Calculated properties

According to PBEsol, CuAg2TaSSe3 (space group Cm) has a volume of 25.5 Å³ per atom.
According to PET-OMat-S (machine-learned potential), titanium at the scandium position in NiAs-type scandium monotelluride (space group P63/mmc) (1 in 18) has a substitution energy of 1.25 eV.